Task: estimate the HSE06 result for indium orthotantalate (#18).
Answer: calculated density 8.193 g cm⁻³ and mean nearest-neighbour (NN) spacing 2.000 Å

Q: What does MACE-MPA-0 (machine-learned potential) give for Sn₅Si₁₀C (#156)?
A: The K_0 is 64 GPa.

Q: What does r2SCAN give for CuAg₇ (#166) (-3% biaxial strain in the (0001) plane)?
A: The unit cell dimension a is 2.798 Å, the unit-cell parameter c is 56.97 Å, the calculated density is 10.56 g cm⁻³, the mean nearest-neighbour (NN) spacing is 2.760 Å, the shortest Cu–neighbor distance in the first coordination shell is 2.697 Å and the longest Cu bond length in the first coordination shell is 2.798 Å.

Task: estimate the r2SCAN result for GaTa₂Si (#194).
Answer: N(E) within ~0.2 eV of E_F 0.537 states/eV per atom

Task: estimate the PBEsol result for Ti (Pm-3n).
Answer: magnetization M 0.37 Bohr magnetons per atom

Q: What does HSE06 give for Al₃Co₂Cu (#139) (+6.75% shear strain between [100] and [001])?
A: The computed band gap E_g is 0.00 eV.

Q: What does r²SCANh give for MnAg₂SiSe₄ (#82) (on the lattice of Na2MnSiSe4)?
A: The highest spin moment of any atom is 4.484 Bohr magnetons.

Task: estimate the r2SCAN result for Fe₂RuPb₃O₉ (#123) (remark: doubtful).
Answer: heat of formation -1.31 eV per atom

Task: estimate the LDA result for Pb3CdS4 (Amm2).
Answer: effective mass of electrons 0.16 m_0

Task: estimate the mBEEF result for tetragonal Cu₃Ba₂YO₆ (#123) (remark: doubtful).
Answer: N(E) within ~0.4 eV of E_F 0.325 states/eV per atom

Task: estimate the HSE06 result for AuCoO2 (P63/mmc) (-1.5% uniaxial strain along [0001]).
Answer: unit cell dimension a 2.904 Å, calculated density 11.02 g cm⁻³, mean nearest-neighbour (NN) spacing 1.947 Å and strain averaged over the two transverse directions 0.454 %

Q: What does SCAN give for In₂Au₆Pd (#12) (remark: doubtful: it includes the strain energy of another functional's geometry)?
A: The heat of formation is -0.21 eV per atom.

Task: estimate the HSE06+D3(BJ) result for PF3 (P63).
Answer: computed minimum direct band gap 7.547 eV

Q: What does PBEsol give for PbZr₄SiN₂ (#10) (on the lattice of Ti4PbSiN2)?
A: The N(E) within ~0.2 eV of E_F is 0.353 states/eV per atom, the G_Hill is 69.71 GPa, the aggregate Young's modulus Y (VRH) is 195.2 GPa, the Poisson's ratio ν_H in the Hill approximation is 0.400, the longitudinal acoustic velocity (polycrystalline average) is 6.594 km/s and the aggregate shear-wave velocity V_S is 2.693 km/s.

Q: What does MS0 give for BiSnAg₂Au₂ (#63)?
A: The N(E) within ~0.4 eV of E_F is 0.348 states/eV per atom.

Q: What does PBEsol give for ordered InAs₀.₅Sb₀.₅ (#129) (started as Pmmn)?
A: The V/N is 25.5 Å^3/atom.